Computed values

Ti2RhGe2 (No. 127) by DFT-r2SCAN => resistivity times mean free path along worst axis 62.7 ×10⁻¹⁶ Ω m²
Mn5P4 (No. 87) by DFT-r2SCAN => resistivity times mean free path along worst axis 50.8 ×10⁻¹⁶ Ω m²
ScMn4As2 (No. 136) by DFT-r2SCAN => resistivity times mean free path along worst axis 57.3 ×10⁻¹⁶ Ω m²
CuAg2Zn (No. 99) by DFT-r2SCAN => resistivity times mean free path along worst axis 9.75 ×10⁻¹⁶ Ω m²